Simulation summary

CaMgSn in Pnma
functional: DFT (PBE)
shear elastic modulus: 29 GPa
modulus of elasticity: 71 GPa

AlCoLa₂O₆ in Fm-3m
functional: r2SCAN+U
shear elastic modulus: 140 GPa
modulus of elasticity: 346 GPa

Eu2C6SF in P3m1
functional: DFT (r2SCAN)
shear elastic modulus: 60 GPa
modulus of elasticity: 150 GPa

Ni₃V₂Si in P6₃/mmc, spin-unpolarized
functional: DFT (r2SCAN)
shear elastic modulus: 123 GPa
modulus of elasticity: 315 GPa

ordered Hf₀.₇₅Ti₀.₂₅O in P-6m2
functional: DFT (r2SCAN)
shear elastic modulus: 158 GPa
modulus of elasticity: 383 GPa

CdGeO₃ ilmenite
functional: DFT (r2SCAN)
shear elastic modulus: 61 GPa
modulus of elasticity: 163 GPa

BeSiAsP in I2₁2₁2₁
functional: DFT (r2SCAN)
shear elastic modulus: 70 GPa
modulus of elasticity: 167 GPa

orthorhombic ZnGeN₂
functional: DFT (r2SCAN)
shear elastic modulus: 104 GPa
modulus of elasticity: 262 GPa

Al₂ZnRh₃ in P-3m1
functional: DFT (r2SCAN)
shear elastic modulus: 112 GPa
modulus of elasticity: 284 GPa

Al₃ZrC₃ in P-6m2
functional: DFT (r2SCAN)
shear elastic modulus: 144 GPa
modulus of elasticity: 346 GPa

NbTiSb in I4/mmm
functional: DFT (PBE)
shear elastic modulus: 30 GPa
modulus of elasticity: 83 GPa

LiO₂ in R-3m
functional: r2SCAN+rVV10
shear elastic modulus: 40 GPa
modulus of elasticity: 100 GPa

cubic Mn₇CaO₁₂
functional: r2SCAN+U
shear elastic modulus: 82.7 GPa
modulus of elasticity: 218 GPa

Be₂RbCN₃ in C2/c
functional: r2SCAN+rVV10
shear elastic modulus: 41 GPa
modulus of elasticity: 103 GPa

PbSnTe2 in R-3m
functional: r2SCAN+rVV10
shear elastic modulus: 30 GPa
modulus of elasticity: 73 GPa

ScNbO4 in I41md
functional: DFT (r2SCAN)
shear elastic modulus: 93 GPa
modulus of elasticity: 243 GPa

RbICl₂ in Pa-3
functional: DFT (r2SCAN)
shear elastic modulus: 2 GPa
modulus of elasticity: 6 GPa

Sn₂Cd₃AgLa₃ in P-62m
functional: DFT (r2SCAN)
shear elastic modulus: 33 GPa
modulus of elasticity: 83 GPa

Ba₂MgB₂O₆ in R-3m
functional: DFT (r2SCAN)
shear elastic modulus: 27 GPa
modulus of elasticity: 75 GPa

Fe₂CaP₂ in I4/mmm, spin-unpolarized
functional: DFT (r2SCAN)
shear elastic modulus: 86 GPa
modulus of elasticity: 201 GPa

La₂H₃Se in P-3m1
functional: DFT (r2SCAN)
shear elastic modulus: 24 GPa
modulus of elasticity: 64 GPa

ReP₂ in Pnnm, spin-unpolarized
functional: DFT (PBE)
shear elastic modulus: 121 GPa
modulus of elasticity: 301 GPa

NiAs-type BiNi
functional: DFT (r2SCAN)
shear elastic modulus: 42 GPa
modulus of elasticity: 110 GPa

L21 SnPd₂Y
functional: DFT (PBE)
shear elastic modulus: 20 GPa
modulus of elasticity: 56 GPa

Ni₂CoRe in Pmmn, spin-unpolarized
functional: DFT (r2SCAN)
shear elastic modulus: 115 GPa
modulus of elasticity: 305 GPa

Pt₂HoGe₂ in P4/nmm
functional: DFT (PBE)
shear elastic modulus: 17 GPa
modulus of elasticity: 49 GPa

In₂TlRb₂ in I4/mmm
functional: r2SCAN+rVV10
shear elastic modulus: 13.3 GPa
modulus of elasticity: 32.9 GPa

CaV2O5 in Pmmn
functional: DFT (r2SCAN)
shear elastic modulus: 49 GPa
modulus of elasticity: 122 GPa

Cd₂IrCa in Cmcm
functional: DFT (r2SCAN)
shear elastic modulus: 28 GPa
modulus of elasticity: 75 GPa

Ni₃TeO₆ in R-3
functional: DFT (r2SCAN)
shear elastic modulus: 86 GPa
modulus of elasticity: 223 GPa

Gd₂O₂Te in P-3m1
functional: DFT (r2SCAN)
shear elastic modulus: 57 GPa
modulus of elasticity: 144 GPa

ZnNiB in Cmcm
functional: DFT (r2SCAN)
shear elastic modulus: 80 GPa
modulus of elasticity: 206 GPa